With DFT (PBE), we obtain for rubidium tetrachloromanganate(II) in I4/mmm, #139 a formation energy of -1.65 eV per atom. Calculations on BaSrI$_4$ in P2$_1$2$_1$2$_1$, #19 with HSEsol yield a theoretical band gap of 4.79 eV. With r²SCAN+rVV10, we obtain for hafnium diphosphide in Pnma, #62 a bulk modulus of 140 GPa. Calculations on MgB$_2$C$_2$ in Cmce, #64 with r2SCAN meta-GGA yield a volume of 9.5 Å³ per atom.